HSE06 gives Ca2CrSbO6 (C2/m) (spins parallel) a computed energy gap of 3.37 eV.
In the lab, unstrained Sb2Te3 (tetradymite, R-3m) shows a band gap of 0.3 eV (298 K). PBEsol+D3(BJ) gives tellurantimony (Sb<sub>2</sub>Te<sub>3</sub>) (+3.38% [1-100]/[0001] shear strain) a computed energy gap of 0.00 eV.
HSE06 predicts that Ni<sub>5</sub>CuIn<sub>2</sub> (R-3m) has a computed energy gap of 0.00 eV.
vdW-DF-C09 predicts that Ni<sub>2</sub>Pd<sub>4</sub>Co<sub>3</sub>In<sub>3</sub> (P3m1) has a computed energy gap of 0.00 eV.
PBEsol+SOC predicts that TiCoNi2Ge2 (P4mm) has a computed energy gap of 0.00 eV.
HSE06 predicts that SbAsTe<sub>3</sub> (P1) has a computed energy gap of 0.38 eV.
rVV10 gives C30H15IN9 (P1) (at 2 GPa) a computed energy gap of 0.00 eV.
PBEsol predicts that BaPb2Ta2O8 (R3m) has a computed energy gap of 3.45 eV.